Computed values

At the LAK level, AlAgZr [#187] (-0.75% axial strain in the [0001] direction) shows a D(E) averaged from about 0.2 eV below to about 0.2 eV above E_F of 0.561 states/eV per atom, a mean Fermi speed of 4.025 10⁵ m/s, a strain energy per atom of 0.396 meV/atom and a uniaxial stress (+ tensile, − compressive) of -0.631 GPa.
At the DFT (LDA) level, In2CuAuO4 [#187] (under 4 GPa) shows a volume per atom of 13.4 Å^3/atom.
At the MS-PBEl level, SnCoMn2 [#216] ((111) plane strained biaxially by -1%) shows a volume per atom of 14.6 Å^3/atom.
At the PBEsol+D3 level, fluorite CdF2 (-0.75% axial strain in the [111] direction) shows a strain energy per atom of 0.183 meV/atom and a uniaxial stress (+ tensile, − compressive) of -0.641 GPa.